{"compound": "Cs3SiSe3", "space_group": "C2/m", "method": "r2SCAN", "bulk modulus B0 [GPa]": 17}
{"compound": "SbI2F", "space_group": "P-1", "method": "r2SCAN+rVV10", "bulk modulus B0 [GPa]": 8}
{"compound": "LaTh4N5", "space_group": "I4/m", "method": "r2SCAN", "volume [Å³ per atom]": 17.5}
{"compound": "Li3NbTe4", "space_group": "P-43m", "method": "r2SCAN", "formation energy from the elements [eV atom⁻¹]": -0.81}